We ran optB88-vdW//rev-vdW-DF2 on the reaction Al(CH3CH(CH3)O)(CH3)* → Al(CH3CH(CH3)O)* + CH3* on Al-terminated γ-TiAl(110) (remark: this method puts whole depositions too far uphill) and found that its energy change of the surface reaction, each species adsorbed on its own is 0.91 eV.
When a single interstitial Mo atom in a-Al2O3 (charge state 0, ground-state site in each structural model, averaged over models) is calculated with DFT (r2SCAN) (remark: not checked against measurements; a learned potential made the glass), the solution energy with respect to elemental bulk Mo is 4.76 eV and the E_sol (ref. free Mo atom) is -0.86 eV.
When F⁻-induced Si–C bond rupture in Si(OH)3-CH2CH2SiH3 (a molecular model of SiC or SiCO) in aqueous media (explicit solvation by 3 further H2O, 1 mol dm⁻³ etchant, by an associative mechanism) is calculated with LC-ωPBE-D3(BJ)/SMD//B3LYP-D4 (remark: this method missed its lab check; the change with temperature is unreliable), the log10 of the Eyring rate constant per bond (s⁻¹) at 80 °C and 1 M etchant is -15.7.
We ran LC-ωPBE-D3(BJ)/SMD//B3LYP-D4 on the aqueous cleavage of the Ta-O bond of TaO(OH)2-OTaO(OH)2 (a cluster model of Ta2O5) by H3PO4 (3 further explicit waters, etchant at 1 mol/L, a path on which the metal first binds the new group) (remark: this method missed its lab check; includes the metal's uptake of water; the metal may hold too few waters; forms with a further bridge, which can be much lower, were left out) and found that its Gibbs free energy of the reactant complex relative to the separated reactants at 25 °C is -81.7 kJ mol⁻¹, its ΔG of TS1 for Ta-O bond formation at 25 °C with respect to the separate reactants is -65.6 kJ mol⁻¹, its ΔG of the first intermediate (bond unbroken, new non-aqua ligand on the metal) vs. separated reactants at 25 °C is -108.0 kJ mol⁻¹, its free energy of the second transition state (2 hydrogen transfers) with respect to the isolated reactants at 25 °C is -78.8 kJ mol⁻¹, its free energy of intermediate 2, with the bond unbroken and a new non-aqua ligand on the metal centre, relative to the isolated reactants at 25 °C is -111.3 kJ mol⁻¹ and its ΔG(separated reactants → Ta-O cleavage TS3) at 25 °C is -63.4 kJ mol⁻¹.